DFT results

A (101)-oriented surface of orthorhombic RhSn (space group Pnma) was studied in r2SCAN, where its γ_surf equals 1.4 J/m^2.

Within r2SCAN, a (010)-oriented surface of orthorhombic Ge3Te4S2 (space group Fdd2) is found to have a γ_surf of 0.2 J/m^2.

Within r2SCAN, a (20-23)-oriented surface of hexagonal Hf2Mo3Si (space group P6_3/mmc) is found to have a γ_surf of 2.6 J/m^2.

A (20-1)-oriented surface of monoclinic NbP2 (space group C2/m) was studied in PBEsol, where its γ_surf equals 1.6 J/m^2.

A (112)-oriented surface of orthorhombic CaMgSi (space group Pnma) was studied in r2SCAN, where its γ_surf equals 0.9 J/m^2.

Within r2SCAN, a (101)-oriented surface of orthorhombic Ag2CuPSe4 (space group Pmn2_1) is found to have a γ_surf of 0.3 J/m^2.

A (211)-oriented surface of tetragonal PbLa2S4 (space group I-42d) was studied in r2SCAN, where its γ_surf equals 0.6 J/m^2.

Within r2SCAN+rVV10, a (001)-oriented surface of tetragonal Ti2Co2SnTe (space group I-42d) (spin-paired calculation) is found to have a γ_surf of 2.3 J/m^2.

Within r2SCAN+rVV10, a (0001)-oriented surface of trigonal TlI3 (space group P-3c1) is found to have a γ_surf of 0.2 J/m^2.

Within r2SCAN, a (102)-oriented surface of orthorhombic Na2Cd3SnO6 (space group Fddd) is found to have a γ_surf of 0.8 J/m^2.

Within r2SCAN, the (100) surface of Sn2GeSi (space group I-42d) is found to have a γ_surf of 0.9 J/m^2.

A (103)-oriented surface of tetragonal ordered Mg0.25Zn0.75Te (space group I-42m) was studied in r2SCAN+rVV10, where its γ_surf equals 0.6 J/m^2.

The (111) surface of Li2PtSi (space group F-43m) was studied in r2SCAN, where its γ_surf equals 0.7 J/m^2.

Within r2SCAN, a (012)-oriented surface of orthorhombic NaScTi15O32 (space group Pmm2) (remark: perhaps lowered by a distortion) is found to have a γ_surf of 0.2 J/m^2.

Within r2SCAN+rVV10, a (011)-oriented surface of monoclinic Zn6GaAlSb4Te5 (space group P2_1) (remark: may be polar) is found to have a γ_surf of 0.5 J/m^2.

The (001) surface of Mg2Re4Si5 (space group Ibam) was studied in r2SCAN, where its γ_surf equals 1.7 J/m^2.

Within r2SCAN+rVV10, a (111)-oriented surface of beta-NaVO3 (space group Pnma) is found to have a γ_surf of 0.6 J/m^2.

A (112)-oriented surface of orthorhombic VWC (space group P2_12_12) was studied in r2SCAN, where its γ_surf equals 3.1 J/m^2.

The (110) surface of Ba3TeO6 (space group I4/m) was studied in r2SCAN, where its γ_surf equals 1.0 J/m^2.

Within r2SCAN+rVV10, a (10-11)-oriented surface of hexagonal Ga3AsS3 (space group P6_3mc) is found to have a γ_surf of 0.8 J/m^2.

The (112) surface of TaBeB (space group I-4m2) was studied in r2SCAN, where its γ_surf equals 3.7 J/m^2.

A (10-14)-oriented surface of rhombohedral Cr3Re2C4 (space group R3m) (spin-paired calculation) was studied in PBEsol, where its γ_surf equals 3.4 J/m^2.

Within r2SCAN, the (110) surface of In4AsSe3 (space group Pm-3m) is found to have a γ_surf of 0.3 J/m^2.

A (331)-oriented surface of cubic ordered Mg0.25Cd0.75Se (space group P-43m) was studied in r2SCAN+rVV10, where its γ_surf equals 0.6 J/m^2.